DFT results

a-HfO₂/a-SiO₂ stack, O atom (bonded to 1 Si at 1.64 Å and 2 Hf at 2.12 to 2.31 Å; 2.6 Å from the defect's centre; 0.2 Å into the amorphous SiO2 from the interface) at interstitial H (charge -1; 0.5 Å into the amorphous SiO2 from the interface) in a stack by HSE (remark: one small model of the interface; includes a wider rearrangement of the stack) => ground-state IAO charge of O -0.87 e
amorphous ZrO2 on amorphous Al2O3, O atom (bonded to 2 Zr at 1.97 to 2.00 Å with an angle of 144°; 6.2 Å from the defect's centre; 5.1 Å into the amorphous ZrO2 from the interface) at an O vacancy (charge 0; 1.7 Å into the amorphous ZrO2 from the interface) in a stack by HSE (remark: one small model of the interface) => ground-state IAO charge of O -0.76 e